Task: estimate the PBE+D3(BJ) result for Br2Cl3F3 [Cm, no. 8].
Answer: shortest Br–neighbor distance in the first coordination shell 1.918 Å and distance from Br to its farthest first-shell neighbor 2.207 Å

Q: What does rVV10 give for CrBr2 [C2/m] (remark: not the ground state)?
A: The shortest Br–neighbor distance in the first coordination shell is 2.556 Å and the distance from Br to its farthest first-shell neighbor is 2.556 Å.

Task: estimate the GGA-PBEsol result for CaBrCl [P2/m, no. 10].
Answer: shortest Br–neighbor distance in the first coordination shell 2.857 Å and distance from Br to its farthest first-shell neighbor 2.886 Å